DFT-PBEsol gives CaLaY₂Te₄ (P4/mmm, No. 123) (wavelength: 555, thickness: 200) a b* color value (+ yellow, − blue) of -16, a CIELAB chroma C*ab of 16, a solar absorptance of a flat surface of 56 %, a visible light transmittance of a film 200 nm thick of 5 %, an energy width of the hyperbolic regime of 0.00 eV and a variation of reflectance R with polarisation at 555 nm of 1 points.

DFT-PBEsol predicts that Mo₈O₁₅N (P1, No. 1) (wavelength: 555, thickness: 200) has a b* color value (+ yellow, − blue) of 0.0, a CIELAB chroma C*ab of 10, a solar absorptance of a flat surface of 59 %, a visible light transmittance of a film 200 nm thick of 1 %, an energy width of the hyperbolic regime of 0.00 eV and a variation of reflectance R with polarisation at 555 nm of 14 points.